DFT results

We ran a collision-limit estimate on PBE0-D3(BJ) on the gas-phase reaction Cu(acac)(vtms) → Cu(acac) + SiMe3(vinyl) (acac: acetylacetonato, vtms: vinyltrimethylsilane) (remark: not checked against measurements) and found that its log10 of an upper bound on the high-pressure rate constant in s⁻¹ at 200 °C is 0.2, its log10 of an upper bound on the high-pressure rate constant in s⁻¹ at 300 °C is 3.6 and its log10 of an upper bound on the high-pressure rate constant in s⁻¹ at 400 °C is 6.0.

When the gas-phase reaction Rh(MeCp)(CO)2 → Rh(CO)2 + MeCp is calculated with a collision-limit estimate on ωB97M(2)//PBE0-D3(BJ) (remark: not checked against measurements; far from the other functionals), the log10 of an upper bound on the high-pressure rate constant in s⁻¹ at 200 °C is -24.2, the log10 of an upper bound on the high-pressure rate constant in s⁻¹ at 300 °C is -16.3 and the log10 of an upper bound on the high-pressure rate constant in s⁻¹ at 400 °C is -10.8.

When the gas-phase reaction TaCl4(OH) → TaCl3(OH) + Cl is calculated with a collision-limit estimate on PBE0-D3(BJ) (remark: not checked against measurements), the log10 of an upper bound on the high-pressure rate constant in s⁻¹ at 200 °C is -23.5, the log10 of an upper bound on the high-pressure rate constant in s⁻¹ at 300 °C is -16.3 and the log10 of an upper bound on the high-pressure rate constant in s⁻¹ at 400 °C is -11.3.

When the gas-phase reaction ZrCl3(Me-amd) → ZrCl2(Me-amd) + Cl (Me-amd: N,N'-dimethylacetamidinato) is calculated with a collision-limit estimate on PBE0-D3(BJ) (remark: not checked against measurements), the log10 of an upper bound on the high-pressure rate constant in s⁻¹ at 200 °C is -34.0, the log10 of an upper bound on the high-pressure rate constant in s⁻¹ at 300 °C is -25.2 and the log10 of an upper bound on the high-pressure rate constant in s⁻¹ at 400 °C is -19.1.

When the gas-phase reaction RhCl(CO)2 → Rh(CO)2 + Cl is calculated with a collision-limit estimate on PBE0-D3(BJ) (remark: not checked against measurements), the log10 of an upper bound on the high-pressure rate constant in s⁻¹ at 200 °C is -22.7, the log10 of an upper bound on the high-pressure rate constant in s⁻¹ at 300 °C is -15.8 and the log10 of an upper bound on the high-pressure rate constant in s⁻¹ at 400 °C is -10.9.

We ran a collision-limit estimate on PBE0-D3(BJ) on the gas-phase reaction BH2(SiMe3) → BH2 + SiMe3 (remark: not checked against measurements) and found that its log10 of an upper bound on the high-pressure rate constant in s⁻¹ at 200 °C is -20.9, its log10 of an upper bound on the high-pressure rate constant in s⁻¹ at 300 °C is -14.2 and its log10 of an upper bound on the high-pressure rate constant in s⁻¹ at 400 °C is -9.5.

When the gas-phase reaction NbF5(PMe3) → NbF5 + PMe3 is calculated with a collision-limit estimate on PBE0-D3(BJ) (remark: not checked against measurements), the log10 of an upper bound on the high-pressure rate constant in s⁻¹ at 200 °C is 5.0, the log10 of an upper bound on the high-pressure rate constant in s⁻¹ at 300 °C is 7.1 and the log10 of an upper bound on the high-pressure rate constant in s⁻¹ at 400 °C is 8.6.

We ran a collision-limit estimate on CCSD(T)//PBE0-D3(BJ) on the gas-phase reaction SnCl3(OtBu) → SnCl2(OtBu) + Cl (remark: not checked against measurements) and found that its log10 of an upper bound on the high-pressure rate constant in s⁻¹ at 200 °C is -21.6, its log10 of an upper bound on the high-pressure rate constant in s⁻¹ at 300 °C is -14.8 and its log10 of an upper bound on the high-pressure rate constant in s⁻¹ at 400 °C is -10.1.

When the gas-phase reaction MoCl5(SMe) → MoCl5 + SMe is calculated with a collision-limit estimate on ωB97M(2)//PBE0-D3(BJ) (remark: not checked against measurements; the program warned about an electronic state), the log10 of an upper bound on the high-pressure rate constant in s⁻¹ at 200 °C is 8.4, the log10 of an upper bound on the high-pressure rate constant in s⁻¹ at 300 °C is 10.1 and the log10 of an upper bound on the high-pressure rate constant in s⁻¹ at 400 °C is 11.2.

When the gas-phase reaction Zn(acac)2(NHMe2) → Zn(acac)2 + HNMe2 (acac: acetylacetonato) is calculated with a collision-limit estimate on ωB97M(2)//PBE0-D3(BJ) (remark: not checked against measurements), the log10 of an upper bound on the high-pressure rate constant in s⁻¹ at 200 °C is 11.7 and the log10 of an upper bound on the high-pressure rate constant in s⁻¹ at 300 °C is 12.8.

When the gas-phase reaction Ba(OiPr)2 → Ba(OiPr) + OiPr is calculated with a collision-limit estimate on ωB97M(2)//PBE0-D3(BJ) (remark: not checked against measurements), the log10 of an upper bound on the high-pressure rate constant in s⁻¹ at 200 °C is -24.5, the log10 of an upper bound on the high-pressure rate constant in s⁻¹ at 300 °C is -16.9 and the log10 of an upper bound on the high-pressure rate constant in s⁻¹ at 400 °C is -11.6.

When the gas-phase reaction GaMe2(StBu) → GaMe2 + StBu is calculated with a collision-limit estimate on ωB97M(2)//PBE0-D3(BJ) (remark: not checked against measurements), the log10 of an upper bound on the high-pressure rate constant in s⁻¹ at 200 °C is -20.0, the log10 of an upper bound on the high-pressure rate constant in s⁻¹ at 300 °C is -13.2 and the log10 of an upper bound on the high-pressure rate constant in s⁻¹ at 400 °C is -8.4.

We ran a collision-limit estimate on PBE0-D3(BJ) on the gas-phase reaction Cr(CO)5(thf) → Cr(CO)4(thf) + CO (thf: tetrahydrofuran) (remark: not checked against measurements) and found that its log10 of an upper bound on the high-pressure rate constant in s⁻¹ at 200 °C is 2.2, its log10 of an upper bound on the high-pressure rate constant in s⁻¹ at 300 °C is 5.0 and its log10 of an upper bound on the high-pressure rate constant in s⁻¹ at 400 °C is 7.0.

When the gas-phase reaction Al(NH2)3 → Al(NH2)2 + NH2 is calculated with a collision-limit estimate on ωB97M(2)//PBE0-D3(BJ) (remark: not checked against measurements; a structure keeps a stray imaginary mode), the log10 of an upper bound on the high-pressure rate constant in s⁻¹ at 200 °C is -31.0, the log10 of an upper bound on the high-pressure rate constant in s⁻¹ at 300 °C is -22.4 and the log10 of an upper bound on the high-pressure rate constant in s⁻¹ at 400 °C is -16.4.

When the gas-phase reaction As(SiMe3)Cl2 → AsCl2 + SiMe3 is calculated with a collision-limit estimate on PBE0-D3(BJ) (remark: not checked against measurements), the log10 of an upper bound on the high-pressure rate constant in s⁻¹ at 200 °C is -9.4, the log10 of an upper bound on the high-pressure rate constant in s⁻¹ at 300 °C is -4.4 and the log10 of an upper bound on the high-pressure rate constant in s⁻¹ at 400 °C is -1.0.

We ran a collision-limit estimate on r²SCAN-D4//PBE0-D3(BJ) on the gas-phase reaction Y(NEtMe)3 → Y(NEtMe)2 + NEtMe (remark: not checked against measurements) and found that its log10 of an upper bound on the high-pressure rate constant in s⁻¹ at 200 °C is -15.1, its log10 of an upper bound on the high-pressure rate constant in s⁻¹ at 300 °C is -8.8 and its log10 of an upper bound on the high-pressure rate constant in s⁻¹ at 400 °C is -4.4.

We ran a collision-limit estimate on CCSD(T)//PBE0-D3(BJ) on the gas-phase reaction InCl3(CO) → InCl3 + CO (remark: not checked against measurements; at the collision or kT/h limit) and found that its log10 of an upper bound on the high-pressure rate constant in s⁻¹ at 200 °C is 13.0.

We ran a collision-limit estimate on r²SCAN-D4//PBE0-D3(BJ) on the gas-phase reaction MgCl(NH2) → MgCl + NH2 (remark: not checked against measurements) and found that its log10 of an upper bound on the high-pressure rate constant in s⁻¹ at 200 °C is -18.5, its log10 of an upper bound on the high-pressure rate constant in s⁻¹ at 300 °C is -12.3 and its log10 of an upper bound on the high-pressure rate constant in s⁻¹ at 400 °C is -8.0.

When the gas-phase reaction MoO2(Me-amd)2 → MoO2(Me-amd) + Me-amd (Me-amd: N,N'-dimethylacetamidinato) is calculated with a collision-limit estimate on ωB97M-V//PBE0-D3(BJ) (remark: not checked against measurements; unsure, as CCSD(T) disagrees), the log10 of an upper bound on the high-pressure rate constant in s⁻¹ at 200 °C is -8.5, the log10 of an upper bound on the high-pressure rate constant in s⁻¹ at 300 °C is -3.4 and the log10 of an upper bound on the high-pressure rate constant in s⁻¹ at 400 °C is 0.2.

We ran a collision-limit estimate on CCSD(T)//PBE0-D3(BJ) on the gas-phase reaction RhBr → Rh + Br (remark: not checked against measurements; spin-orbit coupling is treated only roughly; a ground state's spin is unsure; the program warned about an electronic state) and found that its log10 of an upper bound on the high-pressure rate constant in s⁻¹ at 200 °C is -23.1, its log10 of an upper bound on the high-pressure rate constant in s⁻¹ at 300 °C is -16.5 and its log10 of an upper bound on the high-pressure rate constant in s⁻¹ at 400 °C is -11.9.

When the gas-phase reaction YCl2(NH2) → YCl2 + NH2 is calculated with a collision-limit estimate on PBE0-D3(BJ) (remark: not checked against measurements), the log10 of an upper bound on the high-pressure rate constant in s⁻¹ at 200 °C is -27.5, the log10 of an upper bound on the high-pressure rate constant in s⁻¹ at 300 °C is -19.6 and the log10 of an upper bound on the high-pressure rate constant in s⁻¹ at 400 °C is -14.0.

When the gas-phase reaction Sr(dmamp)2 → Sr(dmamp) + dmamp (dmamp: 1-dimethylamino-2-methyl-2-propoxo) is calculated with a collision-limit estimate on r²SCAN-D4//PBE0-D3(BJ) (remark: not checked against measurements), the log10 of an upper bound on the high-pressure rate constant in s⁻¹ at 200 °C is -21.6, the log10 of an upper bound on the high-pressure rate constant in s⁻¹ at 300 °C is -14.1 and the log10 of an upper bound on the high-pressure rate constant in s⁻¹ at 400 °C is -8.8.

When the gas-phase reaction MoCpMe(CO)3 → MoCpMe(CO)2 + CO is calculated with a collision-limit estimate on ωB97M-V//PBE0-D3(BJ) (remark: not checked against measurements), the log10 of an upper bound on the high-pressure rate constant in s⁻¹ at 200 °C is 2.4, the log10 of an upper bound on the high-pressure rate constant in s⁻¹ at 300 °C is 5.2 and the log10 of an upper bound on the high-pressure rate constant in s⁻¹ at 400 °C is 7.1.

When the gas-phase reaction AlMe2(NSi2H6) → AlMe2 + NSi2H6 (NSi2H6: disilylamido) is calculated with a collision-limit estimate on CCSD(T)//PBE0-D3(BJ) (remark: not checked against measurements), the log10 of an upper bound on the high-pressure rate constant in s⁻¹ at 200 °C is -34.5, the log10 of an upper bound on the high-pressure rate constant in s⁻¹ at 300 °C is -25.1 and the log10 of an upper bound on the high-pressure rate constant in s⁻¹ at 400 °C is -18.5.